- CH3OH adsorbed on Mo(110) precovered with 8.0 O per nm², 1.12 nm² cell: rev-vdW-DF2 shortest bond from adsorbate O to surface Mo 2.24 Å, C-H bond length within the adsorbate 1.10 Å, C-O bond length within the adsorbate 1.45 Å, O-H bond length within the adsorbate 0.98 Å